Calculated properties

## reaction Ir(CH2CHCH2)(CO)3* + O* → Ir(CH2CHCH2)(CO)2* + CO2* on the Ir(111) surface
harmonic transition-state theory on optB88-vdW//rev-vdW-DF2 results
remark: the same calculation in rev-vdW-DF2 missed its lab check on barriers; a bond is so stretched that an adsorbate may be little more than its pieces; a ligand is bound by another atom than usual; a lower path, on which other bonds change too, may exist; only an estimate, as no saddle converged; further bonds break past the saddle
log10 k_fwd (s⁻¹ per site, unit coverages) at 200 °C: 1.2
log10 k_fwd (s⁻¹ per site, unit coverages) at 300 °C: 3.2
log10 k_fwd (s⁻¹ per site, unit coverages) at 400 °C: 4.6

## Si(100) (2×1) surface with two H per dimer, one on each dimer atom, reaction Si-H* + MoCl5 → Si-Cl* + MoHCl4 (ligand's swap with surface hydrogen), 1.18 nm² cell
transition-state theory on HSE06-D3(BJ)//r2SCAN+rVV10 results
remark: not checked against measurements
log rate (base 10, s⁻¹ per free site) with the gas at 1 Torr as the initial state, at 200 °C: 2.6
log rate (base 10, s⁻¹ per free site) with the gas at 1 Torr as the initial state, at 300 °C: 2.2
log rate (base 10, s⁻¹ per free site) with the gas at 1 Torr as the initial state, at 400 °C: 1.9
log10 of the rate constant in s⁻¹ from the adsorbed state at 100 °C: 2.8
log10 of the rate constant in s⁻¹ from the adsorbed state at 200 °C: 4.8
log10 of the rate constant in s⁻¹ from the adsorbed state at 300 °C: 6.1

## amorphous form of InGaZnO4, Ga atom (bonded to 4 O; 3.57 Å from the defect) at interstitial H (charge -1; as a hydroxyl; nearest metals In at 2.6 Å, Zn at 2.6 Å, Ga at 2.7 Å, Ga at 2.8 Å and In at 3.0 Å)
HSE06 on r2SCAN geometries results
remark: such values missed their lab check; a learned potential made the glass; metals trap two of the electrons, and in HSE06 such forms are almost never as stable as charge +1; includes a lasting rearrangement of the glass
C_Q(⁷¹Ga): -14.0 MHz

## 2H-WSe2 in P63/mmc, substitutional Mg impurity at the W site
r2SCAN+rVV10 with HSE06 band edges results
zero-phonon line for hole capture in charge state -2: 1.07 eV
reorganisation energy λ for hole capture by a centre of charge -2: 0.04 eV
free-to-bound emission linewidth at 300 K (hole capture in charge state -2): 0.11 eV

## gaseous ZrF4(OMe2), name: (dimethyl ether)tetrafluorozirconium
PBE0-D3(BJ)//ωB97X-D3(BJ) results
remark: not checked against measurements; the ion is at best metastable; a dipole-bound anion wouldn't show in this basis
EA (adiabatic): -0.08 eV

## vapor-phase ligand metathesis of TiI4 with SiH2Cl2 giving TiClI3 and SiH2ClI
transition-state theory with Eckart tunneling on ωB97M-V//ωB97X-D3(BJ) results
remark: not checked against measurements
high-pressure-limit log₁₀(reaction efficiency per collision) at 100 °C: -19.9
high-pressure-limit log₁₀(reaction efficiency per collision) at 200 °C: -16.8
high-pressure-limit log₁₀(reaction efficiency per collision) at 300 °C: -14.7
high-pressure-limit log₁₀(reaction efficiency per collision) at 400 °C: -13.2

## the reaction SiFI3* → SiFI2* + I* on Si-terminated NiSi2(111)
rev-vdW-DF2 results
remark: this method missed its lab check; the saddle is mainly another motion than the bond's breaking
Ea from the adsorbed reactant: 0.21 eV
transition-state energy referenced to the vapor-phase reactant: -0.46 eV

## first intermediate in the aqueous cleavage of the Si-Si bond of SiH2(SiH3)-SiH3 (a cluster model of silicon) by F⁻, 3 further explicit waters, etchant at 1 mol/L, associative path; at this point: adduct
ωB97M-V/SMD//B3LYP-D4 results
Wiberg bond order between the central Si and the leaving Si: 0.96
central Si atomic charge (IAO): 0.47 e
charge of the departing Si atom in the intrinsic atomic orbital basis: 0.34 e
WBI(Si–F, new bond): 0.25

## gas-phase dissociative ionization e⁻ + Ti(NMe2)(OH)2 → Ti(NMe2)(OH) + OH⁺ + 2 e⁻
B2GP-PLYP-D3(BJ)//ωB97X-D3(BJ) results
remark: not checked against measurements
thermochemical reaction threshold ΔE(0 K): 18.24 eV

## gaseous Ir(NH2)3, name: triamidoiridium
ωB97M-V//ωB97X-D3(BJ) results
cation energy change on optimisation from the neutral molecule's geometry: -0.01 eV

## aqueous equilibrium [Ni(SO4)(H2O)5] + SO4²⁻ ⇌ [Ni(SO4)2(H2O)4]²⁻ + H2O, ligand, in any protonation state: sulfate
LC-ωPBE-D3(BJ)/SMD//B3LYP-D4 with no outer waters results
remark: the same calculation in ωB97M-V/SMD missed its lab check; the method's mean absolute error on like measurements is 8.8 log units
lg K for complex formation at 25 °C: 7.2

## OH-terminated amorphous SiO2 (4.1 OH nm⁻²), HfCl4 adsorbed on a full inhibitor layer of 2,2,6,6-tetramethyl-3,5-heptanedione (enol) (bound by Hthd + OH* → C11H19O2* + H2O; 1.4 per nm²), less one molecule per cell,, 1.45 nm² cell
ωB97M-V//r2SCAN+rVV10 results
remark: not checked against measurements; one patch of a glass that a learned potential made; the slab has a lower form
molecular ΔE_ads (negative for binding): -1.57 eV

## gas-phase dissociative ionization e⁻ + TiCpF → TiF + Cp⁺ + 2 e⁻
ωB97M-V//ωB97X-D3(BJ) results
remark: not checked against measurements; unsure, as CCSD(T) disagrees
thermochemical reaction threshold ΔE(0 K): 12.71 eV

## InGaZnO4 (space group R3m) doped with 3.1×10²¹ cm⁻³ W on 25% of the Ga sites, crystal with Ga and Zn in separate layers, periodic array of neutral dopants, at the undoped r2SCAN lattice, site symmetry m
r²SCAN results
remark: not checked against measurements; another form is close in energy, and other methods may prefer it
mean linear eigenstrain of the cell: 0.873 %
stress-free strain along c: 0.620 %
strain ⊥ c expected on cell optimisation: 1.000 %
fractional lattice constant change divided by dopant number density: 2.85 Å³
calculated lattice-strain component of ΔEg upon doping: -0.095 eV

## bare Mo(110), Hf atom (bonded to 4 Cl, and to 4 Mo of the surface) of intact adsorbed HfCl4, coverage 0.89 per nm²
PBEsol ΔSCF on r2SCAN+rVV10 geometries results
remark: its lab check passed, but had no case like this; its calibration, in a metal, may not carry over; less sure for a transition metal in a compound
EB(Hf 4f7/2) (EF = 0, calibrated to one experimental line): 15.07 eV

## gaseous AlMe2(SMe)
PBE0-D3(BJ) results
Al-L bond length (L bound through C): 1.948 Å
Al-L bond length (L bound through S): 2.186 Å
IAO atomic charge at the Al center: 1.01 e
q_Bader(Al), central atom: 2.27 e

## γ-AgMgSb, r2SCAN structure
HSE results
remark: without dispersion, so weakly bound layers or chains may lie too far apart
ballistic conductance per unit area across the (001) plane: 0.139 ×10¹⁵ S/m²
ballistic conductance per unit area across the (110) plane: 0.143 ×10¹⁵ S/m²
ballistic conductance per unit area across the (111) plane: 0.144 ×10¹⁵ S/m²

## ZrO2 + 3.12 at.% Mg (cation basis), orthorhombic Pbca, antipolar, with 1.56% of O sites empty to balance the dopant charge, clamped to the polar phase's (001) plane at +1% biaxial strain, in its own lowest orientation, one quasi-random Zr31MgO63 cell
r2SCAN+rVV10 results
cell volume per cation: 33.92 Å³
σin-plane, mean (+ tensile, − compressive): 2.9 GPa

## Rh in Fm-3m, substitutional Mg on the Rh site at the 1/2⟨110⟩ 60° dislocation, Burgers vector 1/2⟨110⟩, line along ⟨110⟩, glide plane (111), one defect per 8.0 Å of line
GGA-PBEsol results
bulk value of the shortest Mg bond length: 2.68 Å
Löwdin atomic charge on Mg (bulk): 1.16 e

## Sn-substituted GaAs (F-43m, 1.56% Sn occupancy on the Ga site, 3.4×10²⁰ cm⁻³), periodic array of neutral dopants, at the undoped r2SCAN lattice, no spin-orbit coupling
TASK on r2SCAN geometries results
remark: not checked against measurements
change in VBM energy due to doping, with the host atom cores as reference: -0.019 eV
VBM spectral weight: 100 %
Sn character of the VBM: 0.3 %
doping-induced conduction band edge shift (aligned at the host cores): -0.067 eV
band-unfolding weight of the CBM state: 88 %
Sn-projected weight of the conduction-band edge: 4.5 %

## Ag substituting for one Si atom at a depth of 0.6 Å in Co/Si-terminated CoSi(100), Ag relaxes off the site
r2SCAN+rVV10 on rescaled rev-vdW-DF2 geometries results
remark: the same calculation in rev-vdW-DF2 missed its lab check on pure metals; the slab may have a lower magnetic state
segregation energy relative to the equivalent site 4.4 Å below the surface (negative if this site is favored): -1.13 eV

## reaction Ru(PhEt)(chd)* → Ru(chd)* + PhEt* on Ru(0001), PhEt: ethylbenzene, chd: 1,3-cyclohexadiene
r2SCAN+rVV10//rev-vdW-DF2 results
remark: the same calculation in rev-vdW-DF2 missed its lab check; the path may rise further; only an estimate, as no saddle converged
Ea from the adsorbed reactant: 1.47 eV
transition-state energy referenced to the vapor-phase reactant: -0.92 eV

## cubic zinc-blende Ga0.75Sc0.25N with 4.17% of the cations substituted by B, stress-free, one quasi-random Ga34Sc12B2N48 cell
LDA results
remark: not checked against measurements
a-axis length: 4.506 Å

## clean TiN(100) surface, ordered monolayer of the phosphonic acid C8H19O3P (R-PO(OH)2 → RPO3H* + ½ H2, R = octyl), 3.2 molecules per nm², 2 per cell
BEEF-vdW on rev-vdW-DF2 geometries results
remark: not checked against measurements
ΔE_rxn per molecule (vs uncoated surface + gas, negative if favourable): -3.11 eV
substrate workfunction (WF) before SAM deposition: 3.14 eV